According to PBEsol on HSE06 geometries, the F(O)–Zr(Hf) complex in o-HfO2 (Pca21) (charge 0, spin 1/2, on the O site with 3 Hf at a mean 2.10 Å, about C1 symmetry, nucleus: Hf with 7 O at 2.05 to 2.20 Å, 3.35 Å from the atom with the most spin) (remark: hardly checked against measurements for such a metal; the electron may be partly the host's own; the isotropic part lacks core polarization) has an A_iso(¹⁷⁷Hf) of -4.33 MHz and a ¹⁷⁷Hf anisotropic hyperfine parameter b (A∥ = a + 2b) of 1.54 MHz.
At the r²SCAN on HSE06 geometries level, La on Hf's site next to interstitial H in HfZrO4 (Pc) (polar orthorhombic phase, Hf and Zr in alternate (001) planes, charge -1, spin 1/2, about C1 symmetry, nucleus: Hf with 7 O at 2.07 to 2.20 Å, 3.39 Å from the atom with the most spin) (remark: hardly checked against measurements for such a metal; this charge is never the stable one; the isotropic part lacks core polarization) shows an A_iso(¹⁷⁷Hf) of -9.78 MHz and a ¹⁷⁷Hf anisotropic hyperfine parameter b (A∥ = a + 2b) of 1.50 MHz.